Computed values

Compound & Space group & Case & Theory & Remark & Result \\
\hline
HfMg2O6Zr & No. 225 & - & PBE & doubtful & hole effective mass mh* harmonically averaged over directions 1.586 m_0 \\
2H-MoTe2 & P63/mmc & -1.5% biaxial strain in the (0001) plane & LDA & - & hole effective mass mh* harmonically averaged over directions 0.752 m_0 \\
rock-salt RbH & Fm-3m & - & r2SCAN & - & hole effective mass mh* harmonically averaged over directions 0.992 m_0 \\
RbOH & P21/m & -0.75% biaxial strain in the (010) plane & r2SCAN & - & hole effective mass mh* harmonically averaged over directions 1.998 m_0 \\
CFKO3Sr & No. 187 & +2% biaxial strain in the (0001) plane & PBEsol & doubtful & hole effective mass mh* harmonically averaged over directions 1.855 m_0 \\
GaAl3AsSb3 & Cm & +1% biaxial strain in the (100) plane & GLLB-SC & - & hole effective mass mh* harmonically averaged over directions 0.173 m_0 \\
AgCsF2 & No. 166 & - & PBE+D3(BJ) & doubtful & hole effective mass mh* harmonically averaged over directions 2.500 m_0 \\
α-O8P2Sr3 & - & -1% uniaxial strain along [11-20] & r2SCAN & - & hole effective mass mh* harmonically averaged over directions 2.074 m_0; energy relative to the unstrained structure 0.598 meV atom⁻¹; σ (uniaxial, tension positive) -1.275 GPa \\
Li2NbO6Ta & No. 148 & - & PW91 & - & hole effective mass mh* harmonically averaged over directions 1.905 m_0 \\
O8Ti3Zr & No. 21 & +2.4% shear strain between [100] and [010] & PBE & doubtful: the cells may differ in a second way, such as a distortion that only some of them made, so their differences needn't come from the stated change & hole effective mass mh* harmonically averaged over directions 2.590 m_0; energy relative to the unstrained structure 0.724 meV atom⁻¹; shear stress component 0.887 GPa \\
SiGeAs2O & P21 & - & r2SCAN & doubtful & hole effective mass mh* harmonically averaged over directions 0.620 m_0 \\
YAlN2 & P-4m2 & - & PBE & - & hole effective mass mh* harmonically averaged over directions 1.228 m_0 \\